Calculated properties

PET-OMat-S (machine-learned potential) gives Ba₄TeSI₂ in P2/m a bulk modulus B0 of 23 GPa.
PBEsol predicts that GaLaSe₂ in R-3m has a static εr of 25.0.
MS1 predicts that AgMn₃As in P-4m2 has a formation energy of 0.20 eV/atom.
r2SCAN predicts that Ti₄Si₃Pt in Cmmm has a formation energy of -0.70 eV/atom.
rVV10 gives NiFeLa₂O₆ in R-3 an electronic density of states near the Fermi level (within about 0.2 eV) of 0.437 states/eV per atom, a spin polarization near EF of -96.77 % and a maximum site-projected spin moment of 2.105 μB.
HISS predicts that AlGa₂ZnCa in I-4m2 (+1.5% biaxial strain in the (001) plane) has a mean atomic volume of 19.8 Å3/atom.
r2SCAN gives ordered Al₀.₈Ga₀.₂ in I4/m a lowest zone-centre optic mode frequency (negative when imaginary) of 149.1 cm^-1.
When ZrSSe (P-3m1) is measured, the band gap is 1.46 eV (single crystal, n-type, approximate). DD-r2SCANH gives ZrSSe in P21/m (+1.5% biaxial strain in the (100) plane) (remark: doubtful: the step to a band edge, which was taken from another method's bands, may not hold here) a calculated E_gap of 1.66 eV.
rVV10 predicts that H in Pa-3 (at 1 GPa) (remark: doubtful: two programs disagree under rVV10) has a mean atomic volume of 7.8 Å3/atom.
WC predicts that La₂CuSiAl₆ in P4mm (remark: doubtful) has an electronic density of states near the Fermi level (within about 0.2 eV) of 0.504 states/eV per atom.
PET-OMAD-S (machine-learned potential) predicts that Al₂CO in P-4m2 (-2% biaxial strain in the (001) plane) has a lattice thermal conductivity (κxx + κyy + κzz)/3 at 300 K of 53.94 W m-1 K-1, a κL perpendicular to c at 300 K of 58.92 W m-1 K-1, a c-axis lattice thermal conductivity at 300 K of 43.99 W m-1 K-1 and a lattice thermal conductivity (κxx + κyy + κzz)/3 at 300 K with one isotope per element of 54.05 W m-1 K-1.
PBEsol gives BaCuPF in P4/nmm (on the lattice of BaMnPF) an electronic density of states near the Fermi level (within about 0.2 eV) of 0.482 states/eV per atom.
PBEsol predicts that NiAuIn in Imma (+3% uniaxial strain along [010]) has a mean atomic volume of 18.1 Å3/atom.
PET-OMAD-S (machine-learned potential) predicts that Pd₂Au in Immm has a bulk modulus B0 of 179 GPa.
PBEsol predicts that Ca2LaTaO6 in R-3 has a lowest zone-centre optic mode frequency (negative when imaginary) of 117.1 cm^-1, an average high-frequency dielectric constant of 4.436, a mean long-wavelength refractive index of 2.106 and a signed birefringence (nε − nω) of -0.004.
PBEsol predicts that Mg₃CdSeTe₃ in Amm2 has a mean atomic volume of 31.8 Å3/atom.
r2SCAN predicts that GaZn₂LiO₄ in I-42m has an effective mass of electrons of 0.30 m_0.
PBEsol predicts that GaNi₂Mg in P4/mmm has a lowest zone-centre optic mode frequency (negative when imaginary) of 142.9 cm^-1.
PBEsol predicts that In₂N in R-3m has a calculated E_gap of 0.00 eV.
LDA (VWN) predicts that WV in Fd-3m has an electronic density of states near the Fermi level (within about 0.2 eV) of 0.897 states/eV per atom and a mean magnitude of the group velocity on the Fermi surface of 5.178 10⁵ m/s.
r2SCAN gives Al₃GaN₃As in Amm2 an electronic density of states near the Fermi level (within about 0.2 eV) of 0.070 states/eV per atom.
r2SCAN gives VKF₂Cl₂ in P4/mmm a crystal density of 2.708 g/cm³, a mean distance to the closest neighbouring atom of 2.299 Å, a lattice parameter a of 3.866 Å, a c of 8.163 Å and a ⟨d⟩ from the V site to its 4 NNs of 1.933 Å.
PBEsol gives Al₃InPSb₃ in R3m a mean atomic volume of 28.2 Å3/atom.
rev-vdW-DF2 gives Ni3In in P63/mmc (-2.4% uniaxial strain along [1-100], other dimensions held) a magnetic moment of 0.12 μB/atom.
r2SCAN predicts that RuAuZnSn in F-43m has a crystal density of 12.28 g/cm³, a mean distance to the closest neighbouring atom of 2.767 Å, a lattice parameter a of 6.389 Å and a ⟨d⟩ from the Au site to its 8 NNs of 2.767 Å.
r2SCAN predicts that SnHg₇ in Fm-3m has an electronic density of states near the Fermi level (within about 0.2 eV) of 0.310 states/eV per atom.
LDA predicts that ordered In₀.₅Al₀.₅Ge in P4/mmm (remark: without LO-TO splitting) has a top zone-centre optical mode of 201 cm^-1.
SevenNet-l3i5 (machine-learned potential) predicts that MoNb₇Ti₄ in I4/mmm has a polycrystalline shear modulus in the Voigt-Reuss-Hill approximation of 15.11 GPa, an aggregate Young's modulus Y (VRH) of 43.84 GPa, an elastic modulus C11 of 170.1 GPa, an elastic modulus C12 of 147.8 GPa, an elastic modulus C13 of 130.8 GPa and an elastic modulus C33 of 179.1 GPa.
PET-OMAD-S (machine-learned potential) gives AlCuNiTi in F-43m (remark: without LO-TO splitting) a top zone-centre optical mode of 305 cm^-1.
GW (G0W0 from HSE06) gives Rb₄HCl₂Br in P2/m (+1% uniaxial strain along [100], other dimensions held) a calculated minimum vertical band gap of 6.500 eV.
CHGNet 0.3.0 (machine-learned potential) gives La₆Sb₃Se₂S in C2/m (-1.5% uniaxial strain along [010]) a mean atomic volume of 31.0 Å3/atom.
PBEsol predicts that CaLu2SbN in P4/mmm (on the lattice of CaLa2SbN) has a (ρλ)_c of 9.817 10⁻¹⁶ Ω m².